DFT results

DFT-HSE06 predicts that a N–Mg defect pair (N_O–Mg_Ga) in beta-gallium oxide (C2/m, monoclinic) (charge +3, spin 1/2, on the O site with 3 Ga at a mean 1.91 Å and the Ga site with 6 O at a mean 2.00 Å, about C1 symmetry, nucleus: O with 1 N at 1.34 Å, 1 Ga at 1.98 Å and 1 Mg at 2.17 Å, 1.34 Å from the atom with the most spin) has a net p spin on the atom (in its PAW sphere) of 0.111 electrons.

DFT-HSE06 predicts that Na at the Al position in α-alumina (charge +1, spin 3/2, about C3 symmetry, nucleus: O with 4 Al at 1.84 to 2.04 Å, 2.77 Å from the atom with the most spin, mean of 3 alike) (remark: the ground state is unsure) has a net p spin on the atom (in its PAW sphere) of 0.019 electrons.

DFT-HSE06 gives a vacancy–Mg defect pair (Va_O–Mg_Hf) in ordered Hf0.5Zr0.5O2 (Pc, monoclinic) (polar orthorhombic phase, Hf and Zr in alternate (001) planes, charge -1, spin 1/2, on the O site with 2 Hf and 1 Zr at a mean 2.11 Å, about C1 symmetry, nucleus: O with 1 Hf at 2.01 Å, 1 Zr at 2.10 Å and 1 Mg at 2.12 Å, 3.14 Å from the atom with the most spin) a net p spin on the atom (in its PAW sphere) of 0.014 electrons.

DFT-HSE06 gives Ti on Hf's site next to Zr on Hf's site in HfO2 (Pca21) (charge -2, spin 1, about C1 symmetry, nucleus: O with 1 Zr at 2.04 Å and 2 Hf at 2.10 to 2.14 Å, 3.56 Å from the atom with the most spin) (remark: the electron may be partly the host's own) a net p spin on the atom (in its PAW sphere) of 0.004 electrons.